DFT results

* ordered In0.5Al0.5P0.5Sb0.5 (space group Pmm2): revPBE+D3(BJ) average volume per atom 26.6 Å^3/atom